Simulation summary

compound & space group & functional & remark & magnetic moment per atom [μB/atom] \\
\hline
Zr$_{6}$RuO & P$\bar{1}$, No. 2 & r²SCAN & - & 0.00 \\
AsPO$_{5}$ & P2$_{1}$2$_{1}$2$_{1}$, No. 19 & r²SCAN & - & 0.00 \\
Ca$_{2}$PdO$_{3}$ & Immm, No. 71 & r²SCAN & - & 0.00 \\
ordered In$_{0.75}$Al$_{0.25}$N & Cm, No. 8 & r2SCAN+rVV10 & - & 0.00 \\
Gd15YCu16O48 & R3 & HSE06 & the magnetic order is undecided & 0.09 \\
B1 lutetium monosulfide & - & r2SCAN+rVV10 & - & 0.00 \\
CdAlAsSe & R3m & r²SCAN & - & 0.00 \\
Cu$_{2}$MnTe$_{2}$ & R$\bar{3}$m, No. 166 & r²SCAN & - & 0.00 \\
AgZn$_{2}$BO$_{4}$ & Pmn2$_{1}$, No. 31 & r²SCAN & - & 0.00 \\
1T-palladium ditelluride & - & r2SCAN+rVV10 & - & 0.00 \\
WSi8As7S8 & P1 & r2SCAN+rVV10 & - & 0.00 \\
GaGeO$_{3}$ & C2/c, No. 15 & HSE06 & - & 0.00 \\